Simulation summary

Q: What does CCSD(T)//ωB97X-D3(BJ) give for the gas-phase ion-pair formation e⁻ + HNiPr2 → NHiPr⁺ (rearranged) + iPr⁻ + e⁻ (parent molecule: diisopropylamine) (remark: not checked against measurements)?
A: The 0 K thermochemical limit for the reaction is 8.58 eV.

Q: What does r2SCAN-D4//ωB97X-D3(BJ) give for the gas-phase dipolar dissociation e⁻ + PtCl₂(CO) → PtCl₂⁻ + CO⁺ + e⁻ (remark: not checked against measurements)?
A: The 0 K thermochemical limit for the reaction is 12.37 eV.

Task: estimate the CCSD(T)//ωB97X-D3(BJ) result for dissociative electron attachment to gas-phase As(NH₂) giving NH₂⁻ and As (remark: not checked against measurements; a ground state's spin is unsure).
Answer: 0 K thermochemical limit for the reaction 1.77 eV

Task: estimate the B2GP-PLYP-D3(BJ)//ωB97X-D3(BJ) result for the gas-phase dissociative electron attachment e⁻ + ZrH3Cl → ZrH2Cl + H⁻ (remark: not checked against measurements; a structure keeps a stray imaginary mode).
Answer: 0 K thermochemical limit for the reaction 2.46 eV

Task: estimate the PBE0-D3(BJ)//ωB97X-D3(BJ) result for F-atom loss on electron ionization of gaseous C₅F₁₀O (products: (CF₃)₂CFC(O)CF₂⁺ + F + 2 e⁻) (parent molecule: perfluoro(3-methyl-2-butanone)).
Answer: 0 K thermochemical limit for the reaction 13.98 eV

Q: What does r2SCAN-D4//ωB97X-D3(BJ) give for the reaction GeH₃(SH)(g) + e⁻ → GeH₃(g) + SH⁻(g) (remark: not checked against measurements)?
A: The 0 K thermochemical limit for the reaction is 0.99 eV.

Task: estimate the PBE0-D3(BJ)//ωB97X-D3(BJ) result for the gas-phase reaction e + WF₅(SH) → WF₄(SH) + F⁺ + 2e (remark: not checked against measurements).
Answer: 0 K thermochemical limit for the reaction 21.53 eV

Task: estimate the PBE0-D3(BJ)//ωB97X-D3(BJ) result for the gas-phase dissociative ionization e⁻ + SbMe2(SMe) → SbMe2⁺ + SMe + 2 e⁻ (remark: not checked against measurements).
Answer: 0 K thermochemical limit for the reaction 10.04 eV

Q: What does r2SCAN-D4//ωB97X-D3(BJ) give for the gas-phase dissociative electron attachment e⁻ + SiMe2(NHMe) → SiMe2⁻ + NHMe (remark: not checked against measurements)?
A: The 0 K thermochemical limit for the reaction is 2.60 eV.

Q: What does PBE0-D3(BJ)//ωB97X-D3(BJ) give for the gas-phase dissociative ionization e⁻ + SiMe3(OMe) → SiMe3⁺ + OCH3 + 2 e⁻ (remark: not checked against measurements)?
A: The 0 K thermochemical limit for the reaction is 10.97 eV.

Q: What does ωB97M-V//ωB97X-D3(BJ) give for H-atom loss on electron ionization of gaseous AlH₃(PH₃) (products: AlH₂(PH₃)⁺ + H + 2 e⁻) (remark: not checked against measurements)?
A: The 0 K thermochemical limit for the reaction is 9.46 eV.

Q: What does CCSD(T)//ωB97X-D3(BJ) give for the gas-phase ion-pair formation e⁻ + ZnMe(GeH3) → ZnMe⁺ + GeH3⁻ + e⁻ (remark: not checked against measurements)?
A: The 0 K thermochemical limit for the reaction is 8.60 eV.